the Ta (110)/NiGe (210) interface was studied in r²SCAN+rVV10 (remark: this method failed its lab check), where its work of separation equals 3.63 J m⁻², its min(W_sep, 2γ_metal) equals 3.63 J m⁻² and its contact angle equals 74 deg.
a cubic Sc2O3 (110)/cubic RbF (100) stack was studied in r²SCAN+rVV10, where its work of separation equals 0.79 J m⁻², its shortest nearest-neighbor distance across the interface equals 2.08 Å and its interface dipole Δ equals 1.97 eV.
Within r²SCAN+rVV10, a tetragonal CuGaTe2 (110)/orthorhombic LaYO3 (100) stack is found to have a work of separation of 1.17 J m⁻², a shortest nearest-neighbor distance across the interface of 1.84 Å and an interface dipole Δ of 1.14 eV.
a NaCl-type PaAs (100)/trigonal SrMg2Sb2 (0001) stack was studied in r²SCAN+rVV10 (remark: this method failed a lab check: work of separation), where its work of separation equals 1.16 J m⁻².
C2/m SrBi2O4(100) on P63/mmc LiO(11-20) was studied in r²SCAN+rVV10, where its work of separation equals 0.48 J m⁻², its shortest nearest-neighbor distance across the interface equals 1.98 Å and its interface dipole Δ equals -0.37 eV.
the Pd (111)/GaN (11−20) interface was studied in r²SCAN+rVV10 (remark: this method failed its lab check), where its work of separation equals 2.24 J m⁻², its min(W_sep, 2γ_metal) equals 2.24 J m⁻² and its contact angle equals 79 deg.
Within r²SCAN+rVV10, a tetragonal TiH2 (112)/tetragonal Si3Ge (112) [diamond structure (110)] stack (remark: this method failed a lab check: work of separation) is found to have a work of separation of 1.85 J m⁻².
Within r²SCAN+rVV10, a hexagonal SrAg5 (11-21)/monoclinic ZrS3 (001) stack (remark: this method failed a lab check: work of separation) is found to have a work of separation of 1.05 J m⁻².
Within r²SCAN+rVV10, a tetragonal InGaAs2 (112) [zincblende (110)]/tetragonal CdSnP2 (110) stack, coincidence cell 2 is found to have a work of separation of 1.55 J m⁻², a distance between the closest film and substrate atoms of 2.35 Å and an interface dipole Δ of -0.10 eV.
an orthorhombic ZrSi (001)/hexagonal Zr3Al3C5 (0001) stack was studied in r²SCAN+rVV10, where its work of separation equals 2.21 J m⁻², its shortest nearest-neighbor distance across the interface equals 2.44 Å and its junction contact potential equals 0.89 eV.
Within r²SCAN+rVV10, a hexagonal MoSe2 (0001)/tetragonal SnO2 (101) stack is found to have a work of separation of 0.48 J m⁻², a shortest nearest-neighbor distance across the interface of 2.96 Å and an interface dipole Δ of -0.68 eV.
Within r²SCAN+rVV10, a trigonal SrMg2As2 (10-11)/α-Ge3N4 (10-10) stack is found to have a work of separation of 1.72 J m⁻², a shortest nearest-neighbor distance across the interface of 1.96 Å and an interface dipole Δ of -0.77 eV.
Within r²SCAN+rVV10, the Sb (0001)/Pd2Si (11−21) interface is found to have a work of separation of 1.09 J m⁻², a contact angle of 0 deg and a separation between the metal and substrate slabs of 2.27 Å.
Within r²SCAN+rVV10, the CuAu (101)/YOF (0001) interface (remark: this method failed a lab check: a work of adhesion's change between two substrates) is found to have a work of separation of 0.47 J m⁻², a min(W_sep, 2γ_metal) of 0.47 J m⁻² and a contact angle of 132 deg.
Re(0001) on ZnO(10−10) (wurtzite structure) was studied in r²SCAN+rVV10 (remark: this method failed a lab check: a work of adhesion's change between two substrates), where its work of separation equals 1.94 J m⁻², its min(W_sep, 2γ_metal) equals 1.94 J m⁻² and its contact angle equals 113 deg.
Pm-3m FeRh(100) on P-3m1 Ti2O(0001) was studied in r²SCAN+rVV10, where its work of separation equals 5.31 J m⁻², its shortest nearest-neighbor distance across the interface equals 2.37 Å and its junction contact potential equals -0.40 eV.
Within r²SCAN+rVV10, a cubic BeS (110)/cubic AlP (110) stack is found to have a work of separation of 0.25 J m⁻², a shortest nearest-neighbor distance across the interface of 2.17 Å and an interface dipole Δ of -0.34 eV.
the Ti (0001)/C49-structured TiSi2 (001) interface was studied in r²SCAN+rVV10 (remark: this method failed its lab check), where its work of separation equals 4.07 J m⁻², its min(W_sep, 2γ_metal) equals 4.07 J m⁻² and its contact angle equals 46 deg.
Within r²SCAN+rVV10, an orthorhombic NiGe (101)/hexagonal TaSi2 (10-11) stack is found to have a work of separation of 3.12 J m⁻², a shortest nearest-neighbor distance across the interface of 2.13 Å and a junction contact potential of 0.02 eV.
La(001) on Mo2B(101) (CuAl2 structure) was studied in r²SCAN+rVV10, where its work of separation equals 3.42 J m⁻², its min(W_sep, 2γ_metal) equals 1.68 J m⁻², its contact angle equals 0 deg and its separation between the metal and substrate slabs equals 1.96 Å.
Within r²SCAN+rVV10, R3m NiS(11-20) on P-3m1 CaCd2As2(0001) (remark: this method failed a lab check: work of separation) is found to have a work of separation of 0.74 J m⁻².
Within r²SCAN+rVV10, Pm-3m Sr3SnO(110) on Fm-3m SnF3(110) (remark: this method failed a lab check: work of separation) is found to have a work of separation of 2.14 J m⁻².
Within r²SCAN+rVV10, a cubic MgAl2O4 (111)/columbite-type MgNb2O6 (100) stack is found to have a work of separation of 3.60 J m⁻², a shortest nearest-neighbor distance across the interface of 1.87 Å and an interface dipole Δ of 0.33 eV.
Within r²SCAN+rVV10, Pm-3m CoAl(110) on F-43m AlP(110) (remark: this method failed a lab check: work of separation) is found to have a work of separation of 2.16 J m⁻².
Within r²SCAN+rVV10, R-3m Sb(0001) on R-3c Ti2O3(0001) is found to have a work of separation of 1.29 J m⁻², a shortest nearest-neighbor distance across the interface of 2.77 Å and a junction contact potential of 0.95 eV.
Within r²SCAN+rVV10, a cubic RuSi (110)/cubic GaN (110) stack is found to have a work of separation of 2.81 J m⁻², a shortest nearest-neighbor distance across the interface of 1.74 Å and an interface dipole Δ of 0.80 eV.
a cubic LaCd (100)/zircon-type NbBO4 (110) stack was studied in r²SCAN+rVV10 (remark: this method failed a lab check: work of separation), where its work of separation equals 2.30 J m⁻².
Within r²SCAN+rVV10, a cubic Y2O3 (110)/SiC (110) (F-43m) stack is found to have a work of separation of 1.99 J m⁻², a shortest nearest-neighbor distance across the interface of 1.69 Å and an interface dipole Δ of -2.94 eV.
a monoclinic BiSe2 (100)/orthorhombic ScAlN2 (110) [wurtzite (10-10)] stack was studied in r²SCAN+rVV10, where its work of separation equals 1.26 J m⁻², its shortest nearest-neighbor distance across the interface equals 1.91 Å and its interface dipole Δ equals 1.86 eV.
Within r²SCAN+rVV10, Fm-3m PbSe(110) on F-43m SiGe(110) is found to have a work of separation of 1.16 J m⁻², a shortest nearest-neighbor distance across the interface of 2.31 Å and an interface dipole Δ of -0.70 eV.
a cubic FeRh (100)/orthorhombic Ba3P4 (100) stack was studied in r²SCAN+rVV10 (remark: this method failed a lab check: work of separation), where its work of separation equals 2.84 J m⁻².
I4/mmm Ba4Sb2O(001) on Pnma LaBO3(101) was studied in r²SCAN+rVV10, where its work of separation equals 1.18 J m⁻², its shortest nearest-neighbor distance across the interface equals 2.66 Å and its interface dipole Δ equals 0.64 eV.